DFT results

We ran RPBE on the (11-20) surface of PbCdSe2 in R-3m (8.3 Å film) and found that its electron affinity is 3.58 eV.
When a sheet of Hg3B2O6 in R-3c (1 layer) is calculated with PBE+D3(BJ), the electron affinity is 3.09 eV.
When a sheet of Sc3SbTe6 is calculated with DFT (PBE), the electron affinity is 4.91 eV.
We ran DFT (PBEsol) on the double perovskite BYNO (110) surface (8.9 Å film) and found that its electron affinity is 3.00 eV.
We ran PW91 on the alpha-NaFeO2-type SrHfN2 (11-20) surface in R-3m (9.9 Å film) and found that its electron affinity is 1.90 eV.
When a sheet of 1T-hafnium disulfide (3 layers) is calculated with HSE06@PBE, the electron affinity is 4.86 eV.
We ran PBE0@PBE on the (010) surface of Ga3AlAs4 in Cm (9.9 Å film) and found that its electron affinity is 3.35 eV.
We ran DFT (PBEsol) on the SrZn2AsSb (11-20) surface in P3m1 (6.5 Å film) and found that its electron affinity is 3.26 eV.
We ran DFT (PBEsol) on the (110) surface of zinc-blende GaSb in F-43m (6.6 Å film) and found that its electron affinity is 4.41 eV. Experiment gives it an electron affinity of 4.06 eV (single crystal, (110) face, photoelectric threshold minus gap).
When a sheet of In5GaSe6 in Cm (2 layers) is calculated with PBE+D3(BJ) (remark: doubtful), the electron affinity is 4.62 eV.
When a sheet of BiSbSe3 in R3m (1 layer) is calculated with rev-vdW-DF2 (remark: doubtful), the electron affinity is 5.13 eV.
We ran DFT (r2SCAN) on a sheet of 1T-platinum diselenide (1 layer) and found that its electron affinity is 4.41 eV.